{"compound": "Al2TeS", "space_group": "P4/mmm", "system": "on the lattice of Hg2TeS", "method": "r2SCAN meta-GGA", "mean distance to the nearest neighbour [Å]": 2.918, "mean distance from the Al site to its 6 nearest neighbours [Å]": 2.923}
{"compound": "LiPSr", "space_group": "P6₃/mmc, No. 194", "system": "keeping the SrLiAs lattice", "method": "DFT (PBEsol)", "mean distance to the nearest neighbour [Å]": 2.808, "mean distance from the P site to its 3 nearest neighbours [Å]": 2.577}